[DFT (r2SCAN)] CaGa2O7Sb2 in R32: no = 1.946, n (E ∥ c) = 1.787
[DFT (r2SCAN)] CoHC5O4 in C2/m (remark: has imaginary modes; without LO-TO splitting): highest optical phonon frequency at Γ = 3219 1/cm